crystal	space group	system	functional	remark	result
β-trisilicon tetranitride	-	Ge atom occupying a Si lattice site complexed with a C atom occupying a N lattice site, most stable configuration of each charge state	r2SCAN	its two charges lie on unlike sites or axes; not checked against measurements	transition level above valence band (0/-1) 1.50 eV; pressure coefficient of the transition level's height above the valence band (0/-1) -1 meV/GPa; pressure coefficient of the transition level's depth below the conduction band (0/-1) 16 meV/GPa
monoclinic hafnium(IV) oxide	P2_1/c	N atom occupying an O lattice site complexed with a Ca atom occupying a Hf lattice site, most stable configuration of each charge state	HSE06	its two charges lie on unlike sites or axes; not checked against measurements	transition level above valence band (+2/+1) 1.73 eV; pressure coefficient of the transition level's height above the valence band (+2/+1) 2 meV/GPa; pressure coefficient of the transition level's depth below the conduction band (+2/+1) -1 meV/GPa
vanadium on Sn's site in free-standing monolayer 1T-SnS2	-	-	HSE06	such values missed their lab check	transition level above valence band (-1/-2) 3.08 eV; transition level below conduction band (-1/-2) -0.55 eV; transition level relative to the vacuum level (-1/-2) -4.37 eV
alpha-aluminum(III) oxide	-	Zr atom occupying an Al lattice site complexed with a Zr atom occupying an Al lattice site, most stable configuration of each charge state	HSE06	the spin is unsure; not checked against measurements	transition level above valence band (+1/0) 5.58 eV; pressure coefficient of the transition level's height above the valence band (+1/0) 6 meV/GPa; pressure coefficient of the transition level's depth below the conduction band (+1/0) 45 meV/GPa
hexagonal gallium mononitride	-	Zn atom occupying a Ga lattice site complexed with a Be atom occupying a Ga lattice site, most stable configuration of each charge state	r2SCAN	the pair may not be bound; not checked against measurements	transition level above valence band (-1/-2) 0.73 eV; pressure coefficient of the transition level's height above the valence band (-1/-2) 5 meV/GPa; pressure coefficient of the transition level's depth below the conduction band (-1/-2) 31 meV/GPa
1T-hafnium(IV) sulfide	-	N at an interstitial site	r²SCAN+rVV10 with HSE06 band edges	a lower state may be missing; a charge may not be stable	transition level above valence band (+1/0) 0.21 eV; transition level below conduction band (+1/0) 1.64 eV; transition level above valence band (0/-1) 0.38 eV; transition level below conduction band (0/-1) 1.47 eV
normal spinel magnesium aluminium oxide	-	C atom occupying an Al lattice site	HSE06	the host's gap may be too narrow; this method missed its lab check	transition level above valence band (-1/-3) 5.85 eV; transition level below conduction band (-1/-3) 1.33 eV
elemental silicon-I	-	Cr at an interstitial site complexed with a substitutional C dopant, total spin moment of 5 μB in the +1 charge state and 4 μB in the 0 charge state, with a metastable structure in the +1 charge state	r2SCAN	the pair isn't bound at some charges; this method missed its lab check	transition level above valence band (+1/0) 0.18 eV; transition level below conduction band (+1/0) 0.60 eV
anatase titanium(IV) oxide	I4_1/amd	Mn atom occupying a Ti lattice site, total spin moment of 3 μB in the 0 charge state and 4 μB in the -1 charge state	HISS	this method missed its lab check	transition level above valence band (0/-1) 2.48 eV; transition level below conduction band (0/-1) 1.98 eV
Mo-site Nb next to a S-site Cl in an unsupported 2H-MoS2 monolayer	-	-	dielectric-dependent range-separated hybrid r²SCAN	a charge is only barely stable; such values missed their lab check	transition level above valence band (+1/0) 0.10 eV; transition level below conduction band (+1/0) 2.65 eV; transition level relative to the vacuum level (+1/0) -6.56 eV
wurtzite cadmium monosulfide	P6_3mc	Pd atom occupying a Cd lattice site	HSE06	less sure for a partly filled d or f shell	transition level above valence band (+1/0) 0.50 eV; transition level below conduction band (+1/0) 1.73 eV; transition level above valence band (0/-1) 1.51 eV; transition level below conduction band (0/-1) 0.71 eV
cubic gallium monoarsenide	-	Mo at an interstitial site, most stable configuration of each charge state	DD-r²SCAN	-	transition level above valence band (+2/+1) 0.35 eV; pressure coefficient of the transition level's height above the valence band (+2/+1) -22 meV/GPa; pressure coefficient of the transition level's depth below the conduction band (+2/+1) 136 meV/GPa
HfSiO4	I41/amd	N on O's site next to Ti on Hf's site, in its lowest form at each charge	r2SCAN	its two charges lie on unlike sites or axes; not checked against measurements	transition level above valence band (+1/0) 0.78 eV; pressure coefficient of the transition level's height above the valence band (+1/0) -5 meV/GPa; pressure coefficient of the transition level's depth below the conduction band (+1/0) 30 meV/GPa
4H-carborundum	-	Sc atom occupying a Si lattice site complexed with a Be atom occupying a Si lattice site, most stable configuration of each charge state	HSEsol	not checked against measurements	transition level above valence band (0/-1) 0.41 eV; pressure coefficient of the transition level's height above the valence band (0/-1) -20 meV/GPa; pressure coefficient of the transition level's depth below the conduction band (0/-1) 22 meV/GPa
cubic aluminum monophosphide	-	Pd atom occupying an Al lattice site	DD-RSH-CAM	less sure for a partly filled d or f shell	transition level above valence band (+1/0) 0.59 eV; transition level below conduction band (+1/0) 1.90 eV; transition level above valence band (0/-1) 1.18 eV; transition level below conduction band (0/-1) 1.31 eV; transition level above valence band (-1/-2) 2.12 eV; transition level below conduction band (-1/-2) 0.37 eV
luzonite-type AlGa3As4	-	Mn atom occupying an Al lattice site, ordered alloy	DD-RSH-CAM	not converged with the cell's size; less sure for a partly filled d or f shell; this method missed its lab check	transition level above valence band (0/-1) 0.00 eV; transition level below conduction band (0/-1) 1.89 eV
free-standing 1T-HfSe2 monolayer with As at the Se site	-	-	dielectric-dependent range-separated hybrid r²SCAN	such values missed their lab check	transition level above valence band (+1/-1) 0.55 eV; transition level below conduction band (+1/-1) 1.50 eV; transition level relative to the vacuum level (+1/-1) -5.94 eV
rutile MgF2	P42/mnm	Au on Mg's site	DD-RSH-CAM	spin-orbit coupling matters here, and is left out; less sure for a partly filled d or f shell; the carriers may be the host's own; a charge may not be stable; the host's gap may be too wide; this method missed its lab check	transition level above valence band (+2/+1) 3.48 eV; transition level below conduction band (+2/+1) 10.74 eV
CH3 substituting for Te in freestanding monolayer 2H-MoTe2	-	-	rev-vdW-DF2	the same atoms are lower as another defect; such values missed their lab check	transition level above valence band (+1/0) 0.58 eV; transition level below conduction band (+1/0) 0.53 eV; transition level relative to the vacuum level (+1/0) -4.50 eV; transition level above valence band (0/-1) 1.23 eV; transition level below conduction band (0/-1) -0.13 eV; transition level relative to the vacuum level (0/-1) -3.85 eV
hafnium zirconate	P-1	Cd atom occupying a Hf lattice site, ordered alloy	DD-RSH-CAM	-	transition level above valence band (0/-2) 2.04 eV; transition level below conduction band (0/-2) 4.49 eV
2H-molybdenum(IV) selenide	P6_3/mmc	Pb atom occupying a Mo lattice site	G0W0@r²SCAN + r²SCAN+rVV10 relaxation energies	spin-orbit coupling matters here, and is left out; not converged with the cell's size; not checked against measurements	transition level above valence band (-1/-2) 0.98 eV
beta-Ga2O3	C2/m	Fe on Ga's site next to S on O's site, in its lowest form at each charge	r2SCAN	not checked against measurements	transition level above valence band (0/-1) 2.99 eV; pressure coefficient of the transition level's height above the valence band (0/-1) 16 meV/GPa; pressure coefficient of the transition level's depth below the conduction band (0/-1) 29 meV/GPa
wurtzite beryllium monoxide	P6_3mc	F atom occupying an O lattice site complexed with a F atom occupying an O lattice site, most stable configuration of each charge state	r2SCAN	the pair may not be bound; not checked against measurements	transition level above valence band (+2/0) 5.99 eV; pressure coefficient of the transition level's height above the valence band (+2/0) 11 meV/GPa; pressure coefficient of the transition level's depth below the conduction band (+2/0) 39 meV/GPa
Ge4Se3S	P-1	Ga on Ge's site, an ordered alloy, on the 2i site with 1 S + 2 Se neighbours at a mean 2.53 Å	HSE06	a charge may not be stable; not checked against measurements	transition level above valence band (+1/0) 0.45 eV; transition level below conduction band (+1/0) 1.01 eV; transition level above valence band (0/-1) 0.50 eV; transition level below conduction band (0/-1) 0.96 eV